DFT results

We ran MEAM (force field) on tetragonal Co₃Cu intermetallic in I4/mmm ((110)-plane biaxial strain: -1.6%) and found that its strain energy is 6.203 meV atom⁻¹ and its average in-plane stress (σ_xx + σ_yy)/2 (tensile > 0) is -5.528 GPa.
When orthorhombic erbium manganese carbide (Er₃Mn₁₁C₄) in Cmmm is calculated with PBE, the lattice parameter along the a axis is 5.157 Å, the lattice constant b is 8.856 Å and the lattice parameter c is 9.587 Å.
When tetragonal barium tantalum iridium oxide (Ba₂TaIrO₆) in P4/mmm ((001) plane strained biaxially by +4.5%, remaining dimensions unchanged) is calculated with r2SCAN, the strain energy is 65.34 meV atom⁻¹ and the average in-plane stress (σ_xx + σ_yy)/2 (tensile > 0) is 15.56 GPa.
We ran PBE on orthorhombic CuSn₄ intermetallic in Ccce ((010)-plane biaxial strain: -1.5%) and found that its cell volume per atom is 24.2 Å³/atom.
When Si (Fd-3m) is measured, the bulk modulus is 98 GPa (cubic diamond, 298 K). When diamond cubic Si in Fd3̄m is calculated with LDA, the bulk elastic modulus is 97 GPa.
We ran PBEsol on monoclinic SnGeSi₂O₈ in Pm ((001)-plane biaxial strain: -1%) and found that its strain energy is 2.387 meV atom⁻¹ and its average in-plane stress (σ_xx + σ_yy)/2 (tensile > 0) is -3.807 GPa.
When hexagonal Ag₃Cu₃Sn₂ intermetallic in P6̄m2 is calculated with MACE-MPA-0 (machine-learned potential), the bulk elastic modulus is 78 GPa.
When tetragonal barium strontium zirconium oxide (BaSrZr₂O₆) in P4/mmm is calculated with r2SCAN, the cell volume per atom is 14.6 Å³/atom.